Calculated properties

BaSrTi2O6 in R3m, ion: H, by: interstitial, directions: 3
functional: r²SCAN (on a learned potential's structures, which DFT didn't relax again where its forces were small, with any size correction from that potential's own relaxations)
3D migration barrier of interstitial H: 0.34 eV

PrMg3 in Fm-3m
functional: r²SCAN (on a learned potential's structures, which DFT didn't relax again where its forces were small, with any size correction from that potential's own relaxations)
3D migration barrier of interstitial H: 0.43 eV

scheelite-type SrMoO4 in I4_1/a, ion: H, by: interstitial, directions: 3
functional: r²SCAN (on a learned potential's structures, which DFT didn't relax again where its forces were small, with any size correction from that potential's own relaxations)
3D migration barrier of interstitial H: 0.48 eV